First-principles data

Q: What does r2SCAN+rVV10 give for ZnLaCsTe3 [Cmcm]?
A: The electron DOS effective mass is 0.87 m0, the effective density of states in the conduction band at room temperature is 2.1e+19 cm^-3, the splitting between the lowest and second-lowest conduction bands is 0.16 eV, the hole effective mass is 0.67 m0, the hole DOS mass mdh is 1.2 m0 and the effective density of states for holes at room temperature is 3.3e+19 cm^-3.

Task: estimate the r2SCAN+rVV10 result for In2BaTe4 [I4/m].
Answer: electron DOS effective mass 0.35 m0, effective density of states in the conduction band at room temperature 5.3e+18 cm^-3, splitting between the lowest and second-lowest conduction bands 1.64 eV, hole effective mass 0.63 m0, hole DOS mass mdh 1.0 m0 and effective density of states for holes at room temperature 2.7e+19 cm^-3

Task: estimate the r2SCAN meta-GGA result for PtPd3S4 [P42/m].
Answer: electron DOS effective mass 0.63 m0, effective density of states in the conduction band at room temperature 1.3e+19 cm^-3, splitting between the lowest and second-lowest conduction bands 1.88 eV, hole effective mass 0.93 m0, hole DOS mass mdh 2.4 m0 and effective density of states for holes at room temperature 9.3e+19 cm^-3

Task: estimate the r2SCAN+rVV10 result for SnMgCaCl6 [P-31c].
Answer: electron DOS effective mass 3.5 m0, effective density of states in the conduction band at room temperature 1.7e+20 cm^-3, splitting between the lowest and second-lowest conduction bands 0.00 eV, hole effective mass 0.86 m0, hole DOS mass mdh 0.82 m0 and effective density of states for holes at room temperature 1.9e+19 cm^-3

Q: What does r2SCAN+rVV10 give for Bi4SiSe7 [P-3m1]?
A: The electron DOS effective mass is 0.26 m0, the effective density of states in the conduction band at room temperature is 3.3e+18 cm^-3, the splitting between the lowest and second-lowest conduction bands is 0.13 eV, the hole effective mass is 1.0 m0, the hole DOS mass mdh is 3.1 m0 and the effective density of states for holes at room temperature is 1.4e+20 cm^-3.

Q: What does r2SCAN meta-GGA give for Sn2ScCsF8 [P-1]?
A: The electron DOS effective mass is 0.92 m0, the effective density of states in the conduction band at room temperature is 2.2e+19 cm^-3, the splitting between the lowest and second-lowest conduction bands is 1.16 eV, the hole effective mass is 1.8 m0, the hole DOS mass mdh is 2.0 m0 and the effective density of states for holes at room temperature is 7.3e+19 cm^-3.

Q: What does r2SCAN meta-GGA give for K2PdH6 [Fm-3m]?
A: The electron DOS effective mass is 1.2 m0, the effective density of states in the conduction band at room temperature is 3.5e+19 cm^-3, the splitting between the lowest and second-lowest conduction bands is 2.46 eV, the hole effective mass is 4.0 m0, the hole DOS mass mdh is 23 m0 and the effective density of states for holes at room temperature is 2.7e+21 cm^-3.

Task: estimate the r2SCAN+rVV10 result for GdSbBr6 [C2].
Answer: electron DOS effective mass 31 m0, effective density of states in the conduction band at room temperature 4.4e+21 cm^-3, splitting between the lowest CB and the next like-spin CB 0.00 eV, separation between the spin-up and spin-down conduction band minima 0.54 eV, hole effective mass 2.0 m0 and in-plane effective mass of holes 2.1 m0

Task: estimate the r2SCAN+rVV10 result for Rb2SmErS4 [P2/m].
Answer: electron DOS effective mass 1.2 m0, effective density of states in the conduction band at room temperature 3.1e+19 cm^-3, splitting between the lowest and second-lowest conduction bands 0.01 eV, hole effective mass 0.88 m0, hole DOS mass mdh 1.7 m0 and effective density of states for holes at room temperature 5.7e+19 cm^-3

Q: What does r2SCAN meta-GGA give for Li2Sr2Al(PO4)3 [P21/c]?
A: The electron DOS effective mass is 0.55 m0, the effective density of states in the conduction band at room temperature is 1e+19 cm^-3, the splitting between the lowest and second-lowest conduction bands is 0.08 eV, the hole effective mass is 15 m0, the hole DOS mass mdh is 8.5 m0 and the effective density of states for holes at room temperature is 6.3e+20 cm^-3.

Q: What does r2SCAN meta-GGA give for MnY2N3 [Immm]?
A: The electron DOS effective mass is 2.3 m0, the effective density of states in the conduction band at room temperature is 8.5e+19 cm^-3, the splitting between the lowest CB and the next like-spin CB is 1.37 eV, the hole effective mass is 0.82 m0, the hole DOS mass mdh is 0.84 m0 and the effective density of states for holes at room temperature is 1.9e+19 cm^-3.

Q: What does r2SCAN+U give for MnSrB2O5 [Pbca]?
A: The electron DOS effective mass is 0.52 m0, the effective density of states in the conduction band at room temperature is 9.3e+18 cm^-3, the splitting between the lowest CB and the next like-spin CB is 0.51 eV, the hole effective mass is 7.4 m0, the hole DOS mass mdh is 9.8 m0 and the effective density of states for holes at room temperature is 7.7e+20 cm^-3.

Q: What does r2SCAN meta-GGA give for praseodymium indate perovskite?
A: The electron DOS effective mass is 0.41 m0, the effective density of states in the conduction band at room temperature is 6.6e+18 cm^-3, the splitting between the lowest and second-lowest conduction bands is 1.96 eV, the hole effective mass is 1.3 m0, the hole DOS mass mdh is 1.6 m0 and the effective density of states for holes at room temperature is 4.9e+19 cm^-3.

Task: estimate the r2SCAN+rVV10 result for HoDy2K3Se6 [C2/m].
Answer: electron DOS effective mass 1.3 m0, effective density of states in the conduction band at room temperature 3.9e+19 cm^-3, splitting between the lowest and second-lowest conduction bands 0.39 eV, hole effective mass 0.68 m0, hole DOS mass mdh 1.3 m0 and effective density of states for holes at room temperature 3.9e+19 cm^-3

Task: estimate the r2SCAN meta-GGA result for TiCu3LiSe4 [P-43m].
Answer: electron DOS effective mass 3.4 m0, effective density of states in the conduction band at room temperature 1.5e+20 cm^-3, splitting between the lowest and second-lowest conduction bands 0.34 eV, hole effective mass 0.83 m0, hole DOS mass mdh 1.8 m0 and effective density of states for holes at room temperature 6.2e+19 cm^-3

Q: What does r2SCAN+rVV10 give for Tl5I2Br3 [C2/m]?
A: The electron DOS effective mass is 0.33 m0, the effective density of states in the conduction band at room temperature is 4.8e+18 cm^-3, the splitting between the lowest and second-lowest conduction bands is 1.03 eV, the hole effective mass is 0.57 m0, the hole DOS mass mdh is 0.87 m0 and the effective density of states for holes at room temperature is 2.1e+19 cm^-3.

Task: estimate the r2SCAN meta-GGA result for La2PbF8 [C2/m].
Answer: electron DOS effective mass 8.6 m0, effective density of states in the conduction band at room temperature 6.3e+20 cm^-3, splitting between the lowest and second-lowest conduction bands 0.00 eV, hole effective mass 6.3 m0, hole DOS mass mdh 10 m0 and effective density of states for holes at room temperature 7.9e+20 cm^-3

Task: estimate the r2SCAN+rVV10 result for Na2PaPo3 [C2/m].
Answer: electron DOS effective mass 15 m0, effective density of states in the conduction band at room temperature 1.4e+21 cm^-3, splitting between the lowest CB and the next like-spin CB 0.00 eV, hole DOS mass mdh 30 m0, effective density of states for holes at room temperature 4.1e+21 cm^-3 and splitting between the top valence band and the next same-spin band 0.76 eV

Q: What does r2SCAN+rVV10 give for PuNpRb2S4 [P2/m]?
A: The electron DOS effective mass is 6.2 m0, the effective density of states in the conduction band at room temperature is 3.8e+20 cm^-3, the splitting between the lowest CB and the next like-spin CB is 0.10 eV, the separation between the spin-up and spin-down conduction band minima is 0.80 eV, the hole effective mass is 1.0 m0 and the hole DOS mass mdh is 1.4 m0.

Task: estimate the r2SCAN meta-GGA result for Ba2La2Si4O13 [P-1].
Answer: electron DOS effective mass 24 m0, effective density of states in the conduction band at room temperature 2.9e+21 cm^-3, splitting between the lowest and second-lowest conduction bands 0.03 eV, hole effective mass 20 m0, hole DOS mass mdh 12 m0 and effective density of states for holes at room temperature 1.1e+21 cm^-3

Task: estimate the r2SCAN meta-GGA result for Ca3GeS4 [Pmm2].
Answer: electron DOS effective mass 1.0 m0, effective density of states in the conduction band at room temperature 2.6e+19 cm^-3, splitting between the lowest and second-lowest conduction bands 1.26 eV, hole effective mass 0.60 m0, hole DOS mass mdh 1.4 m0 and effective density of states for holes at room temperature 4.2e+19 cm^-3

Task: estimate the r2SCAN+rVV10 result for Cs2AuH [Cmcm].
Answer: electron DOS effective mass 1.0 m0, effective density of states in the conduction band at room temperature 2.5e+19 cm^-3, splitting between the lowest and second-lowest conduction bands 0.79 eV, hole effective mass 0.42 m0, hole DOS mass mdh 0.85 m0 and effective density of states for holes at room temperature 2e+19 cm^-3

Task: estimate the r2SCAN+U result for HfTiF6 [R-3m].
Answer: electron DOS effective mass 2.0 m0, effective density of states in the conduction band at room temperature 7.2e+19 cm^-3, splitting between the lowest CB and the next like-spin CB 0.23 eV, hole effective mass 16 m0, hole DOS mass mdh 21 m0 and effective density of states for holes at room temperature 2.3e+21 cm^-3

Q: What does r2SCAN+rVV10 give for SnY2Se4 [C2/m]?
A: The electron DOS effective mass is 1.4 m0, the effective density of states in the conduction band at room temperature is 4.1e+19 cm^-3, the splitting between the lowest and second-lowest conduction bands is 0.54 eV, the hole effective mass is 0.59 m0, the hole DOS mass mdh is 0.68 m0 and the effective density of states for holes at room temperature is 1.4e+19 cm^-3.